ZrAlC2 (space group P4/mmm), (110) surface, 11.4 Å film / DFT (LDA) / E_surf 1.38 J/m2
zinc-blende InSb (space group F-43m), (110) surface, 11.5 Å film / r2SCAN+rVV10 (remark: doubtful: it includes the strain energy of another functional's geometry) / E_surf 0.55 J/m2
(101)-oriented tetragonal diplatinum silicide surface, 9.9 Å slab / revPBE / E_surf 1.25 J/m2
(001)-oriented NaCl-type yttrium monoselenide surface, 17.1 Å slab / optB86b-vdW (remark: doubtful: it includes the strain energy of another functional's geometry) / E_surf 0.65 J/m2
(110)-oriented fcc ruthenium surface, 9.3 Å slab / optB86b-vdW (remark: doubtful: it includes the strain energy of another functional's geometry) / E_surf 3.34 J/m2
cubic niobium (Nb) (space group Im-3m, no. 229), (001) face, 11.4 Å slab / DFT-PBE (remark: doubtful: it includes the strain energy of another functional's geometry) / E_surf 2.39 J/m2 [lab value: Nb (Im-3m): mean surface energy = 2.1 J/m² (high temperature, near melting point)]
orthorhombic aluminum antimonide (AlSb) (space group Cmcm, no. 63), (100) face, 8.2 Å slab / DFT (LDA) (remark: doubtful: it includes the strain energy of another functional's geometry) / E_surf 0.69 J/m2
NaLiCl2 (space group P4/mmm), (110) surface, 13.4 Å film / DFT-PBE (remark: doubtful: it includes the strain energy of another functional's geometry) / E_surf 0.08 J/m2
(010)-oriented orthorhombic SnSi2CGe2 surface (space group Imm2, no. 44), 3.8 Å slab / PET-OMAD-S (machine-learned potential) / E_surf 0.85 J/m2
rhombohedral CaPbS2 (calcium lead sulfide) (space group R-3m, no. 166), (11-20) face, 8.1 Å slab / DFT-PBEsol / E_surf 0.64 J/m2
(10-10)-oriented wurtzite zinc selenide surface, 6.9 Å slab / PET-OMat-S (machine-learned potential) / E_surf 0.26 J/m2 [lab value: ZnSe (F-43m): surface energy = 0.6 J/m² ((110) face, fracture energy, fracture experiments)]
KSbO3 (space group R-3), (11-20) surface, 11.0 Å film / DFT-r2SCAN (remark: doubtful: it includes the strain energy of another functional's geometry) / E_surf 0.74 J/m2
rhombohedral MgAg intermetallic (space group R-3m, no. 166), (10-10) face, 4.3 Å slab / DFT-PBE (remark: doubtful: it includes the strain energy of another functional's geometry) / E_surf 0.75 J/m2
orthorhombic CoCuGaAs (cobalt copper gallium arsenide) (space group Pmn2_1, no. 31), (010) face, 5.8 Å slab / DFT-PBE / E_surf 1.45 J/m2
(110)-oriented orthorhombic TiGeSi surface (space group F222, no. 22), 4.3 Å slab / PET-MAD-S 1.6 (machine-learned potential) / E_surf 1.81 J/m2
(001)-oriented HT-clinoenstatite magnesium metasilicate surface, 9.8 Å slab / PBE+D3 (remark: doubtful: it includes the strain energy of another functional's geometry) / E_surf 1.38 J/m2
(100)-oriented orthorhombic Al3PSb2 surface (space group Imm2, no. 44), 6.3 Å slab / PET-OMAD-S+D3(BJ) (machine-learned potential) / E_surf 0.95 J/m2
rock-salt VC (space group Fm-3m), (001) surface, 14.6 Å film / DFT-PBE / E_surf 1.19 J/m2 [lab value: VC (Fm-3m): mean surface energy = 1.35 J/m²]
(100)-oriented orthorhombic HInO2 surface (space group Pmn2_1, no. 31), 6.5 Å slab / revPBE+D3(BJ) (remark: doubtful: it includes the strain energy of another functional's geometry) / E_surf 1.42 J/m2
(10-10)-oriented wurtzite zinc oxide surface, 8.4 Å slab / DFT-PBE / E_surf 1.05 J/m2
(11-20)-oriented trigonal Si3CGe2 surface (space group P3m1, no. 156), 5.5 Å slab / AM05 (remark: doubtful: it includes the strain energy of another functional's geometry) / E_surf 0.75 J/m2
HgZnSe2 (space group P63mc), (10-10) surface, 11.0 Å film / PBEsol+U (remark: doubtful: it includes the strain energy of another functional's geometry) / E_surf 0.29 J/m2
(001)-oriented CaCl2-type calcium bromide surface, 10.8 Å slab / PBE+D3(BJ) (remark: doubtful: it includes the strain energy of another functional's geometry) / E_surf 0.49 J/m2
(11-20)-oriented trigonal Hg2SeTe surface (space group P3m1, no. 156), 6.6 Å slab / PET-OMat-S (machine-learned potential) / E_surf 0.08 J/m2
(010)-oriented monoclinic Sb4Se3Te3 surface (space group C2/m, no. 12), 6.2 Å slab / DFT-PBEsol (remark: doubtful: the cell's symmetry or starting geometry may have kept it from a lower structure) / E_surf 0.47 J/m2
YTeF (space group P4/nmm), (100) surface, 10.1 Å film / PET-MAD-S 1.6 (machine-learned potential) / E_surf 0.70 J/m2
(001)-oriented tetragonal silver(II) oxide surface, 6.9 Å slab / DFT-PBEsol / E_surf 0.78 J/m2
CoPdGe2 (space group Pmn21), (100) surface, 5.1 Å film / DFT-PBE (remark: doubtful: it includes the strain energy of another functional's geometry) / E_surf 1.30 J/m2
(110)-oriented thortveitite-type indium germanate surface, 5.3 Å slab / PBEsol+D3 / E_surf 1.25 J/m2
monoclinic Cr3Se4 (space group C2/m), (110) surface, 3.5 Å film / RPBE (remark: doubtful: it includes the strain energy of another functional's geometry) / E_surf 0.31 J/m2
(010)-oriented monoclinic Ni2GeSi surface (space group P2_1/m, no. 11), 6.7 Å slab / SevenNet-l3i5 (machine-learned potential) / E_surf 1.44 J/m2
orthorhombic LiC (lithium carbide) (space group Immm, no. 71), (010) face, 12.1 Å slab / DFT-PBEsol / E_surf 0.94 J/m2